DFT results

With transition-state theory on r2SCAN+rVV10, we obtain for the reaction Si3H8(g) + H* → SiH3* + Si2H6(g) (exchange with a surface group; the molecule's Si atom gives one of its own H atoms to the leaving group, and takes the surface's) at a surface Si atom on H/Si(001)-(2×1) with ε∥ = −3.0% (2.22 nm² slab cell) (remark: not checked against measurements; a higher saddle may lie on the way; a lower path may exist) a log₁₀ of the first-order rate constant for reaction from the adsorbed state, in s⁻¹, at 800 °C of 4.3 and a log₁₀ of the first-order rate constant for reaction from the adsorbed state, in s⁻¹, at 1000 °C of 5.6.